First-principles data

compound & symmetry & functional & remark & total magnetic moment per atom [μ_B/atom] \\
\hline
NbIn$_3$S$_6$ & #156 & r²SCAN+rVV10 & the magnetic order is undecided & 0.05 \\
GeIrO4 & Cmmm & r2SCAN & - & 0.00 \\
Bi$_3$Pd$_5$Sc$_2$ & #12 & r²SCAN+rVV10 & - & 0.00 \\
PdF$_4$ & #148 & r2SCAN & - & 0.00 \\
Cu$_2$SeO$_6$ & #2 & r²SCAN+U & - & 0.00 \\
In$_3$ScSe$_6$ & #25 & r²SCAN+rVV10 & - & 0.00 \\
Sn$_3$MoAs$_6$ & #4 & r²SCAN+rVV10 & - & 0.00 \\
GeB$_2$Se$_5$ & #36 & r²SCAN+rVV10 & - & 0.00 \\